Calculated properties

crystal	case	theory	remark	log10 of the first-order rate constant in s⁻¹ for barrier crossing from the adsorbed state at 100 °C	log10 of the first-order rate constant in s⁻¹ for barrier crossing from the adsorbed state at 200 °C	log10 of the first-order rate constant in s⁻¹ for barrier crossing from the adsorbed state at 300 °C	log10 of the first-order rate constant in s⁻¹ for barrier crossing from the adsorbed state at 400 °C
α-cristobalite SiO2(101) at a hydroxyl coverage of 4.9 nm⁻² (one OH per silanol Si)	reaction O-AlMe2* + glycol → O-AlMe(OCH2CH2OH)* + CH4 (co-reactant's ligand exchange; following O-H* + AlMe3 → O-AlMe2* + CH4; the grafted Al is bonded to one O and one OH of the surface), periodic cell with a 1.63 nm² cross section	transition-state theory on HSE06-D3(BJ)//r²SCAN+rVV10 with a ωB97M-V cluster correction	r2SCAN+rVV10 missed its lab check on barriers	0.8	3.1	4.6	5.6